First-principles data

* Zn3MoN4 (space group Pmn21): derived from our DFT code (r²SCAN) and from the RPA on formation and cohesion (on r²SCAN's orbitals) absolute deviation of the functional's formation energy E_f from the RPA value 0.138 eV per atom
* brownmillerite Ca₂Al₂O₅: derived from our DFT code (r²SCAN) and from the RPA on formation and cohesion (on r²SCAN's orbitals) absolute deviation of the functional's formation energy E_f from the RPA value 0.062 eV per atom
* ordered Ta₀.₅Nb₀.₅C (space group R3̄m): derived from VASP (r²SCAN) and from the RPA on formation and cohesion (on r²SCAN's orbitals) absolute deviation of the functional's formation energy E_f from the RPA value 0.047 eV per atom
* Ge2Te3 (space group C2): derived from our DFT code (r²SCAN) and from the RPA on formation and cohesion (on r²SCAN's orbitals) absolute deviation of the functional's formation energy E_f from the RPA value 0.02 eV per atom
* V₅Si₃B (space group P6₃/mcm): derived from our DFT code (r²SCAN) and from the RPA on formation and cohesion (on r²SCAN's orbitals) absolute deviation of the functional's formation energy E_f from the RPA value 0.074 eV per atom